r2SCAN with HSE06 band edges run on Y3Al5O12 garnet, substitutional niobium on the yttrium site, under the most favourable growth conditions for the dopant, Δμ_Nb = -0.47 eV and Δμ_Y = -3.94 eV relative to the elemental phases (remark: not checked against measurements) finished: formation energy at the VBM for charge state +2 = -5.79 eV, formation energy at the VBM for charge state +1 = -2.96 eV, formation energy at the VBM for charge state 0 = 1.28 eV, formation energy at the VBM for charge state -1 = 7.22 eV, formation energy at the VBM for charge state -2 = 14.22 eV, defect formation energy with EF halfway between the VBM and CBM = 0.17 eV
r2SCAN+rVV10 with HSE06 band edges run on ordered AlSb0.75As0.25 (space group P-43m), substitutional beryllium on the aluminum site, ordered alloy, at the chemical-potential limit that minimizes the defect formation energy, μ_Be = 0 eV and μ_Al = -0.48 eV referenced to the elements (remark: not checked against measurements) finished: formation energy at the VBM for charge state -1 = 1.03 eV, defect formation energy with EF halfway between the VBM and CBM = 0.31 eV
r2SCAN+rVV10 with HSE06 band edges + a polaron self-interaction correction run on ordered Mg0.75Cd0.25Te (space group P-43m), substitutional gold on the cadmium site, ordered alloy, Δμ_Au = 0 eV and Δμ_Cd = 0 eV relative to the elemental phases (remark: not checked against measurements) finished: formation energy at the VBM for charge state 0 = 2.01 eV
HSE06 run on monoclinic ZrO2 (space group P21/c), interstitial carbon atom, atoms exchanged with reservoirs of the pure elements (remark: a lower state may be missing; not checked against measurements) finished: formation energy at the VBM for charge state -2 = 12.81 eV
r2SCAN with HSE06 band edges run on sellaite (MgF2), interstitial nickel atom, at the chemical-potential limit giving the lowest formation energy, Δμ(Ni) = 0 eV (elemental reference) (remark: a lower state may be missing; an unsure finite-size correction; not checked against measurements) finished: formation energy at the VBM for charge state +3 = -6.33 eV, formation energy at the VBM for charge state +2 = -6.39 eV, defect formation energy with EF halfway between the VBM and CBM = 3.08 eV
r2SCAN with HSE06 band edges run on HfZrO4 (space group P-1), Cd on Hf's site, an ordered alloy, in the growth that favours it most, with chemical potentials relative to the elements of -1.42 eV for Cd and -9.21 eV for Hf (remark: not checked against measurements) finished: formation energy at the VBM for charge state 0 = 3.53 eV, formation energy at the VBM for charge state -2 = 5.86 eV, defect formation energy with EF halfway between the VBM and CBM = 0.48 eV
r2SCAN+rVV10 with HSE06 band edges run on BiSbTe3 (space group P2/m), B on Sb's site, an ordered alloy, in the growth that favours it most, with chemical potentials relative to the elements of 0 eV for B and -0.33 eV for Sb (remark: an unsure finite-size correction; a lower state may be missing; not checked against measurements) finished: formation energy at the VBM for charge state -2 = 3.06 eV
r2SCAN with HSE06 band edges run on Al7BN8 (space group Cm), substitutional phosphorus on the nitrogen site, ordered alloy, lattice site 2a, coordination shell B ×1, Al ×3 at avg. 1.83 Å, best-case growth for forming this defect, Δμ(P) = 0 eV, Δμ(N) = -1.76 eV w.r.t. the pure elements (remark: the host itself is unstable; the chemical potentials are unsure; an unsure finite-size correction; not checked against measurements) finished: formation energy at the VBM for charge state +5 = -3.29 eV, formation energy at the VBM for charge state +4 = -2.49 eV, formation energy at the VBM for charge state +3 = -0.68 eV
HSE06 run on cubic SrTiO3 (space group Pm-3m), substitutional iridium on the strontium site, atoms exchanged with reservoirs of the pure elements (remark: a hybrid suits this metal reservoir poorly; not checked against measurements) finished: formation energy at the VBM for charge state -1 = 10.65 eV
r2SCAN+rVV10 with HSE06 band edges run on In3AlAs4 (space group P-43m), vanadium (V, which isn't a vacancy) on Al's site, an ordered alloy, in the growth that favours it most, with chemical potentials relative to the elements of -1.36 eV for V and -1.22 eV for Al (remark: not checked against measurements) finished: formation energy at the VBM for charge state +1 = 1.13 eV, formation energy at the VBM for charge state 0 = 1.15 eV, formation energy at the VBM for charge state -1 = 2.49 eV, defect formation energy with EF halfway between the VBM and CBM = 1.15 eV
r2SCAN with HSE06 band edges run on cubic Sc2O3 (space group Ia-3), substitutional palladium on the scandium site, Wyckoff 8a site with 6 O neighbours, mean distance 2.12 Å, under the most favourable growth conditions, Δμ_Pd = -0.08 eV and Δμ_Sc = -8.01 eV relative to the elemental phases (remark: not checked against measurements) finished: formation energy at the VBM for charge state +1 = -1.41 eV, formation energy at the VBM for charge state 0 = 1.10 eV, formation energy at the VBM for charge state -1 = 3.93 eV, formation energy at the VBM for charge state -2 = 8.11 eV, formation energy at the VBM for charge state -3 = 12.42 eV, defect formation energy with EF halfway between the VBM and CBM = 1.08 eV
r2SCAN with HSE06 band edges run on ordered Ga0.75Al0.25P (space group P-43m), substitutional tantalum on the aluminum site, ordered alloy, at the chemical-potential limit that minimizes the defect formation energy, μ_Ta = -1.85 eV and μ_Al = -1.29 eV referenced to the elements (remark: the defect may not keep this charge in a larger cell; not checked against measurements) finished: formation energy at the VBM for charge state -2 = 7.71 eV
r2SCAN with HSE06 band edges run on ordered In0.5Al0.5P (space group P-4m2), substitutional gadolinium on the indium site, under the most favourable growth conditions for the dopant, Δμ_Gd = -3.63 eV and Δμ_In = -0.69 eV relative to the elemental phases (remark: the guest's 4f shell is frozen; not checked against measurements) finished: formation energy at the VBM for charge state 0 = 1.95 eV, defect formation energy with EF halfway between the VBM and CBM = 1.95 eV
r2SCAN+rVV10 with HSE06 band edges run on ordered Ga0.5Al0.5Sb (space group P-4m2), substitutional tantalum on the aluminum site, ordered alloy, at the chemical-potential limit that minimizes the defect formation energy, μ_Ta = -0.41 eV and μ_Al = -0.38 eV referenced to the elements (remark: not checked against measurements) finished: formation energy at the VBM for charge state +2 = 2.66 eV, formation energy at the VBM for charge state +1 = 2.60 eV, formation energy at the VBM for charge state 0 = 2.90 eV, formation energy at the VBM for charge state -1 = 4.32 eV, formation energy at the VBM for charge state -2 = 5.95 eV, formation energy at the VBM for charge state -3 = 7.02 eV
r2SCAN with HSE06 band edges run on ordered In0.25Al0.75As (space group P-43m), substitutional boron on the arsenic site, ordered alloy, at the chemical-potential limit that minimizes the defect formation energy, μ_B = -0.11 eV and μ_As = -0.78 eV referenced to the elements (remark: not converged with the cell's size; not checked against measurements) finished: formation energy at the VBM for charge state -1 = 3.66 eV
r2SCAN with HSE06 band edges + a polaron self-interaction correction run on α-Si3N4, substitutional carbon on the silicon site, substituting at Wyckoff site 6c with 4 N around it at a mean 1.74 Å, best-case growth environment for doping, C at 0 eV and Si at -1.6 eV versus their elemental reservoirs (remark: not checked against measurements) finished: formation energy at the VBM for charge state +1 = 3.52 eV
r2SCAN+rVV10 with HSE06 band edges run on GeAsSe (space group Pnna), substitutional boron on the selenium site, under the most favourable growth conditions for the dopant, Δμ_B = -0.23 eV and Δμ_Se = -0.5 eV relative to the elemental phases (remark: not checked against measurements) finished: formation energy at the VBM for charge state +3 = 2.33 eV, formation energy at the VBM for charge state +2 = 2.55 eV, formation energy at the VBM for charge state +1 = 1.91 eV
r2SCAN with HSE06 band edges run on AlAs, interstitial phosphorus atom, at the chemical-potential limit giving the lowest formation energy, Δμ(P) = -0.24 eV (elemental reference) (remark: a lower state may be missing; not checked against measurements) finished: formation energy at the VBM for charge state +2 = 2.59 eV
r2SCAN with HSE06 band edges run on alpha-TeO2, substitutional platinum on the tellurium site, under the most favourable growth conditions for the dopant, Δμ_Pt = 0 eV and Δμ_Te = -0.97 eV relative to the elemental phases (remark: the defect may not keep this charge in a larger cell; not checked against measurements) finished: formation energy at the VBM for charge state +4 = 2.10 eV
HSE06 run on ordered Sc0.125Al0.875N (space group Cm), substitutional palladium on the aluminum site, chemically ordered alloy, 2a site, 4 N neighbors, mean bond length 1.91 Å, elemental reservoirs (remark: a hybrid suits this metal reservoir poorly; not checked against measurements) finished: formation energy at the VBM for charge state -2 = 12.33 eV, formation energy at the VBM for charge state -3 = 16.50 eV
r2SCAN with HSE06 band edges run on normal spinel MgAl2O4, substitutional selenium on the oxygen site, under the most favourable growth conditions for the dopant, Δμ_Se = -0.04 eV and Δμ_O = -3.33 eV relative to the elemental phases (remark: an unsure finite-size correction; not checked against measurements) finished: formation energy at the VBM for charge state +4 = -2.64 eV, formation energy at the VBM for charge state +3 = -1.46 eV
r2SCAN+rVV10 with HSE06 band edges run on orthorhombic Sb2Se3, substitutional barium on the antimony site, substituting at Wyckoff site 4c with 6 Se around it at a mean 2.95 Å, best-case growth environment for doping, Ba at -5.14 eV and Sb at -0.71 eV versus their elemental reservoirs (remark: not checked against measurements) finished: formation energy at the VBM for charge state +1 = 0.68 eV, formation energy at the VBM for charge state -1 = 1.23 eV, defect formation energy with EF halfway between the VBM and CBM = 0.53 eV
r2SCAN with HSE06 band edges run on luzonite-type Ga0.75Al0.25As, substitutional phosphorus on the aluminum site, ordered alloy, at the chemical-potential limit that minimizes the defect formation energy, μ_P = -0.24 eV and μ_Al = -1.25 eV referenced to the elements (remark: the defect may not keep this charge in a larger cell; not checked against measurements) finished: formation energy at the VBM for charge state -2 = 5.93 eV
r2SCAN with HSE06 band edges + a hydrogenic model with r2SCAN's band mass run on zinc-blende CdS (space group F-43m), interstitial Li, in the growth that favours it most, with chemical potentials relative to the elements of -1.46 eV for Li (remark: a lower state may be missing; not checked against measurements) finished: formation energy at the VBM for charge state 0 = 0.67 eV
r2SCAN+rVV10 with HSE06 band edges run on galena (PbS), substitutional boron on the sulfur site, under the most favourable growth conditions for the dopant, Δμ_B = -0.15 eV and Δμ_S = -1.34 eV relative to the elemental phases (remark: not checked against measurements) finished: formation energy at the VBM for charge state +3 = 2.26 eV, formation energy at the VBM for charge state +2 = 2.91 eV, formation energy at the VBM for charge state -1 = 4.48 eV, formation energy at the VBM for charge state -2 = 4.72 eV, formation energy at the VBM for charge state -3 = 5.02 eV
r2SCAN with HSE06 band edges run on ordered In0.25Al0.75P (space group P-43m), substitutional lead on the aluminum site, ordered alloy, at the chemical-potential limit that minimizes the defect formation energy, μ_Pb = -0.04 eV and μ_Al = -1.44 eV referenced to the elements (remark: not checked against measurements) finished: formation energy at the VBM for charge state +1 = -0.34 eV, formation energy at the VBM for charge state -1 = 3.43 eV
r2SCAN+rVV10 with HSE06 band edges run on CdI2-type HfS2, substitutional strontium on the hafnium site, under the most favourable growth conditions for the dopant, Δμ_Sr = -5 eV and Δμ_Hf = -5.1 eV relative to the elemental phases (remark: not checked against measurements) finished: formation energy at the VBM for charge state +2 = 2.04 eV, formation energy at the VBM for charge state 0 = 3.08 eV, formation energy at the VBM for charge state -2 = 4.61 eV, defect formation energy with EF halfway between the VBM and CBM = 2.75 eV
r2SCAN with HSE06 band edges run on α-quartz GeO2 (space group P3121), interstitial platinum atom, at the chemical-potential limit giving the lowest formation energy, Δμ(Pt) = 0 eV (elemental reference) (remark: a lower state may be missing; not checked against measurements) finished: formation energy at the VBM for charge state +1 = 0.56 eV, formation energy at the VBM for charge state 0 = 3.48 eV
r2SCAN+rVV10 with HSE06 band edges + a hydrogenic model with r2SCAN's band mass run on zinc-blende InSb (space group F-43m), Li on In's site, in the growth that favours it most, with chemical potentials relative to the elements of -0.98 eV for Li and -0.41 eV for In (remark: an unsure finite-size correction; not checked against measurements) finished: formation energy at the VBM for charge state 0 = 1.72 eV, formation energy at the VBM for charge state -1 = 1.74 eV
r2SCAN with HSE06 band edges run on cubic La2O3 (space group Ia-3), Sb on La's site, on the 8a site with 6 O neighbours at a mean 2.45 Å, in the growth that favours it most, with chemical potentials relative to the elements of 0 eV for Sb and -4.89 eV for La (remark: not checked against measurements) finished: formation energy at the VBM for charge state +2 = -4.02 eV, formation energy at the VBM for charge state +1 = -0.58 eV, formation energy at the VBM for charge state 0 = 1.47 eV, formation energy at the VBM for charge state -1 = 5.66 eV, formation energy at the VBM for charge state -2 = 9.24 eV, defect formation energy with EF halfway between the VBM and CBM = 0.90 eV
r2SCAN with HSE06 band edges + a polaron self-interaction correction run on Pb2ZrTiO6 (space group R3m), substitutional platinum on the zirconium site, under the most favourable growth conditions for the dopant, Δμ_Pt = -0.12 eV and Δμ_Zr = -9.04 eV relative to the elemental phases (remark: not checked against measurements) finished: formation energy at the VBM for charge state +1 = -0.29 eV
r2SCAN+rVV10 with HSE06 band edges + a polaron self-interaction correction run on CdTe, substitutional bismuth on the tellurium site, under the most favourable growth conditions for the dopant, Δμ_Bi = 0 eV and Δμ_Te = -1.03 eV relative to the elemental phases (remark: not checked against measurements) finished: formation energy at the VBM for charge state 0 = 1.09 eV